Simulation summary

crystal & symmetry & system & method & valence band maximum below the vacuum level [eV] \\
\hline
Mg2HgZn2Te5 & Imm2 & (100) surface, 4.4 Å film & SOGGA & 5.46 \\
KAs$_{2}$ & No. 12 & (1 1 0) facet, film 13.7 angstroms in thickness & DFT-LDA & 4.01 \\
NaCoNi$_{2}$O$_{6}$ & No. 12 & (1 0 0) facet, film 9.3 angstroms in thickness & HSE12s & 8.41 \\
Ga$_{2}$AlSb$_{3}$ & No. 186 & (10$\bar{1}$0) facet, film 7.5 angstroms in thickness & r²SCAN & 4.87 \\
Cs$_{2}$VOF$_{5}$ & No. 107 & (1 0 0) facet, film 6.2 angstroms in thickness & AM05 & 7.19 \\
RhPoBr & No. 12 & 2D sheet, 2-layer slab & rVV10 & 5.01 \\
RbAlS2 & Ama2 & (110) surface, 5.2 Å film & r²SCAN & 5.31 \\
HfSn$_{2}$GeO$_{8}$ & No. 71 & (0 1 0) facet, film 10.0 angstroms in thickness & HSE & 7.92 \\
TlI$_{3}$ & No. 62 & (0 0 1) facet, film 9.6 angstroms in thickness & GGA-PBEsol & 6.11 \\
CdSnS$_{2}$ & No. 186 & (11$\bar{2}$0) facet, film 4.0 angstroms in thickness & HSE & 5.66 \\
BaSe$_{3}$ & No. 63 & (0 0 1) facet, film 14.6 angstroms in thickness & DFT-LDA & 4.59 \\
CsZnInP$_{2}$ & No. 12 & (0 1 0) facet, film 4.2 angstroms in thickness & BEEF-vdW & 4.11 \\